CaCu2Ga3 (P6/mmm) / PET-OMAD-S (machine-learned potential) / lowest zone-center optical phonon frequency (negative if imaginary): 55.14 cm-1
RbAuS2 (P4/mbm) / DFT-HSE06 / computed minimum direct band gap: 2.590 eV
Fr2LuAgI5Br (I4mm) / DFT-r2SCAN / enthalpy of formation: -1.60 eV atom⁻¹
BaMg8As6 (R-3) / DFT-PBEsol (remark: doubtful) / average ε∞: 10.79 / directionally averaged long-wavelength refractive index: 3.284